We ran r2SCAN+rVV10 on tricarbonyl(trimethylenemethane)ruthenium adsorbed on a full inhibitor layer of pyridine (bound by pyridine → pyridine*; 1.9 per nm²) on native-oxide model for ruthenium consisting of a disordered RuO2 layer on Ru(0001) with 3.8 OH per square nanometre (1.57 nm² cell) (remark: one patch of a glass that a learned potential made; the reference layer relaxed to a lower form) and found that its minimum C(molecule)–H(surface) distance is 2.44 Å, its Δz of the precursor's Ru from the undisturbed layer's top heavy atom, positive above it is -0.6 Å and its adsorbate net charge from Bader analysis is -0.02 e.
We ran r2SCAN+rVV10 on bis(ethylcyclopentadienyl)ruthenium adsorbed on a full inhibitor layer of aniline (bound by aniline → C6H6N* + H*; 1.4 per nm²) on dehydrated a-SiO2 (1.4 free OH nm⁻², strained and exposed Si) (1.45 nm² cell) (remark: one patch of a glass that a learned potential made; the slab has a lower form) and found that its minimum C(molecule)–H(surface) distance is 2.08 Å, its Δz of the precursor's Ru from the undisturbed layer's top heavy atom, positive above it is 1.0 Å and its adsorbate net charge from Bader analysis is 0.06 e.
When tricarbonyl(2,3-dimethylbutadiene)ruthenium adsorbed on TiN(111) capped by 1 ML O in the next-layer N positions, with one in three O bearing H (0.93 nm² cell) is calculated with r2SCAN+rVV10, the minimum C(molecule)–H(surface) distance is 2.24 Å and the adsorbate net charge from Bader analysis is 0.03 e.
We ran r2SCAN+rVV10 on aniline adsorbed on θ-TaN(0001), with a full layer of NH in the places of the next N (0.89 nm² cell) (remark: a structure isn't fully relaxed) and found that its minimum C(molecule)–H(surface) distance is 2.62 Å and its adsorbate net charge from Bader analysis is 0.01 e.